## GaIn<sub>3</sub>Sb<sub>4</sub> (P-43m, No. 215), neutral Sb-site vacancy, 32-atom supercell
PBE results
mean radial displacement of the defect's first coordination shell (positive outward): -0.230 Å
maximum change in position of a host atom: 0.636 Å

## Sn3SeTe2 (P-3m1), (10-10) surface, 15.1 Å film
PBEsol results
⟨d<sub>NN</sub>⟩: 2.938 Å
film thickness (nucleus to nucleus): 13.98 Å
smallest interatomic separation: 2.787 Å

## RuTeTi (F-43m, No. 216), (1 1 0) slab, 8.6 Å thick film
r2SCAN results
⟨d<sub>NN</sub>⟩: 2.513 Å
film thickness (nucleus to nucleus): 6.996 Å
smallest interatomic separation: 2.356 Å

## YNi2B2C (I4/mmm), (100) surface, 5.3 Å film
PBE+rVV10L results
work function φ: 4.13 eV

## CdMgO<sub>5</sub>Zn<sub>3</sub> (Cm, No. 8)
SevenNet-0 (machine-learned potential) results
modulus of rigidity (Hill average): 34.55 GPa
Hill Young's modulus E<sub>H</sub>: 94.42 GPa
maximum phonon frequency at Γ (simulation cell): 526.2 1/cm
ΔH<sub>mix</sub> relative to CdZn<sub>4</sub>O<sub>5</sub> (Cm) and CdMg<sub>4</sub>O<sub>5</sub> (Cm): -2.717 meV atom⁻¹

## GeNiPd (P4/nmm, No. 129), (0 0 1) slab, 18.6 Å thick film
PBE results
density of electronic states g(E) within roughly 0.2 eV on either side of the Fermi level: 0.174 states/eV per atom

## AlNW<sub>2</sub> (P6<sub>3</sub>/mmc, No. 194), (10-10) slab, 7.4 Å thick film
PBEsol results
calculated bandgap: 0.00 eV

## ZrTi2TaSi8 (Pmm2)
PBEsol results
bulk modulus: 147 GPa

## MoPZr (P-62m, No. 189), (10-10) slab, 11.9 Å thick film
PBEsol results
⟨d<sub>NN</sub>⟩: 2.548 Å
film thickness (nucleus to nucleus): 10.46 Å
smallest interatomic separation: 2.412 Å

## RbAuI3 (C2/m), (100) surface, 5.9 Å film
r2SCAN results
specific surface energy: 0.13 J m-2

## In2TeS (Pmn21), (110) surface, 7.8 Å film
PBEsol results
specific surface energy: 0.24 J m-2

## Ba2Ca5 (C2/m), (100) surface, 19.7 Å film
PBEsol results
⟨d<sub>NN</sub>⟩: 3.827 Å
film thickness (nucleus to nucleus): 17.94 Å
smallest interatomic separation: 3.709 Å

## Nb4C5 (I4/m)
PBEsol results
volume per atom: 11.9 Å³/atom

## δ-AuSn (P6<sub>3</sub>/mmc, No. 194), (10-10) slab, 7.5 Å thick film
PBE results
work function φ: 4.03 eV

## rhombohedral Bi<sub>2</sub>Se<sub>3</sub>, atomically thin sheet, layer count 2
PET-OMat-S+D3(BJ) (machine-learned potential) results
cleavage energy: 0.36 J m-2

## Ta2TeS3, sheet
revPBE results
remark: doubtful: it includes the strain energy of another functional's geometry
ΔE<sub>mix</sub> vs. isostructural 2D TaS<sub>2</sub> and 2D TaTe<sub>2</sub>: -2.6 meV atom⁻¹

## Bi<sub>2</sub>Hf<sub>3</sub>W<sub>3</sub> (R32, No. 155)
PBE results
density of electronic states g(E) within roughly 0.4 eV on either side of the Fermi level: 0.598 states/eV per atom

## HfO<sub>8</sub>TiW<sub>2</sub> (Pmmm, No. 47)
PBE results
enthalpy of formation: -2.57 eV/atom

## zinc-blende ScN (F-43m)
r2SCAN results
unit-cell parameter a: 4.884 Å

## rutile-type O<sub>2</sub>Rh, (0 0 1) slab, 6.2 Å thick film
PBE results
electron affinity (EA): 5.39 eV

## B1 FK, (0 0 1) slab, 5.4 Å thick film
PBE+D3 results
electron affinity (EA): 0.74 eV

## CuMg (P4mm, No. 99), neutral Cu-site vacancy (14-fold site), supercell size: 24 atoms, chemical potential limit: Cu-rich
PET-OMat-S (machine-learned potential) results
formation energy: 0.78 eV

## Al<sub>3</sub>Ga<sub>5</sub>Se<sub>8</sub> (P3m1, No. 156), Si substituting for Al (site 2 of 3), 1-in-12 replacement
r²SCAN+D3(BJ) results
remark: doubtful: the moment doesn't fit the electron count, so bands are partly filled on this k-mesh
total spin moment m<sub>s</sub> of the cell: 0.771 Bohr magnetons
max. atomic spin moment m<sub>s</sub>: 0.104 Bohr magnetons

## MoSi<sub>6</sub>W<sub>2</sub> (C222, No. 21), neutral Mo-on-W antisite, 36-atom supercell
PBE results
mean radial displacement of the defect's first coordination shell (positive outward): -0.004 Å
maximum change in position of a host atom: 0.008 Å

## Ge<sub>6</sub>S<sub>5</sub>Te, atomically thin sheet
LDA results
ionization potential (IP): 4.38 eV

## TiTaAl6 (P4/mmm)
r2SCAN results
density of electronic states g(E) within roughly 0.4 eV on either side of the Fermi level: 0.290 states/eV per atom

## KLuS<sub>2</sub> (C2/m, No. 12), Bi substituting for S, (10-10)-oriented, in-plane biaxial strain of -1.5%, 1 of 18 sites doped
r2SCAN results
total spin moment m<sub>s</sub> of the cell: 1 Bohr magnetons
max. atomic spin moment m<sub>s</sub>: 0.313 Bohr magnetons

## HfSSe (P-6m2, No. 187), As substituting for Se, 1-in-8 replacement
MACE-MPA-0 (machine-learned potential) results
remark: doubtful: it includes the strain energy of another functional's geometry
substitutional energy: 2.25 eV

## B3 AlP, (1 1 0) slab, 7.8 Å thick film
HSE06 results
calculated bandgap: 2.17 eV
experiment: bulk AlP (F-43m): band gap 2.43 eV

## InGaS2 (R3m), sheet, 4 layers
r²SCAN+D4 results
remark: doubtful
electron affinity (EA): 5.31 eV

## BC<sub>2</sub>N (P222<sub>1</sub>, No. 17), neutral N-site vacancy, biaxially strained by -0.8% in the (010) plane, supercell of 64 atoms, pure-element chemical potentials
PBEsol results
formation energy: 4.94 eV

## Mg<sub>2</sub>PtSi (P6<sub>3</sub>/mmc, No. 194), (10-10) slab, 3.7 Å thick film
PBEsol results
calculated bandgap: 0.00 eV